Within PBEsol, the (11-20) face of trigonal ordered Sn$_{0.5}$Ge$_{0.5}$ (P3m1, trigonal) (H-passivated thin film, t = 4.3 Å) is found to have an electron affinity (EA) of 3.4 eV.
Within MACE-MPA-0 (machine-learned potential), monoclinic Al1 B3 In2 N6 (Cm, monoclinic) is found to have a formation energy of -0.5 eV per atom.
Within MS2, monoclinic C1 Si2 (Pm, monoclinic) (remark: doubtful) is found to have an average DOS within approximately ±0.4 eV of the Fermi level of 0.166 states/eV per atom.
Within HSE06@PBE, the (100) face of rutile-type MgH$_{2}$ (slab thickness = 13.5 Å) is found to have an electron affinity (EA) of 2.4 eV.
The (100) face of orthorhombic Au1 K1 S1 (Cmcm, orthorhombic) (slab thickness = 15.7 Å) was studied in WC, where its γ$_{surf}$ equals 0.3 J/m².
Within PW91, hexagonal Mo1 N1 (P6$_{3}$/mmc, hexagonal) is found to have an average DOS within approximately ±0.4 eV of the Fermi level of 0.429 states/eV per atom.
Within MACE-MPA-0 (machine-learned potential), trigonal Al1 Cu2 In1 O4 (P-3m1, trigonal) is found to have a cell volume per atom of 12 Å³ per atom.
A neutral vacancy on the nitrogen sublattice (next to 4 Ga and 2 Ti) in cubic Ga3 N4 Ti1 (Pm-3m, cubic) (32 atoms/cell) was studied in PBE, where its average displacement of first-nearest-neighbor atoms away from the defect site equals -0.119 Å and its maximum atomic displacement in the host lattice equals 0.283 Å.